Simulation summary

Compound & Space group & System & Method & Result \\
\hline
Ga$_2$AlP$_2$As(010) surface & Cm, monoclinic & 5.9 Å film & GGA-PBEsol & ionization potential 5.37 eV \\
InGa$_4$Sb$_5$(11$\bar{2}$0) surface & R3m, rhombohedral & 6.6 Å film & GGA-PBEsol & surface formation energy 0.53 J m-2 \\
TaWMo & Amm2, orthorhombic & - & PET-OMAD-S (machine-learned potential) & atomic volume 16.1 Å³/atom \\
GeSiO4 & C2 & (001) surface, 19.0 Å film & GGA-PBEsol & surface formation energy 1.37 J m-2 \\
TaWMoP3 & Amm2 & (010) surface, 4.9 Å film & r²SCAN & work function φ 4.59 eV \\
W$_2$MoSi$_6$(001) surface & Fmmm, orthorhombic & 6.8 Å film & PET-OMAD-S (machine-learned potential) & surface formation energy 2.32 J m-2 \\
1T-TaSe2 & P-3m1 & sheet, 1 layer & optB88-vdW & electronic DOS in a window of about ±0.2 eV centered on the Fermi energy 0.599 states/eV per atom \\
InAlO$_3$ & R3m, rhombohedral & neutral aluminum vacancy defect (v$_{Al}$), 35-atom cell & GGA-PBE & mean radial shift ⟨Δr⟩ of the defect's first neighbours (negative if inward) 0.295 Å; largest displacement of a host atom 0.392 Å \\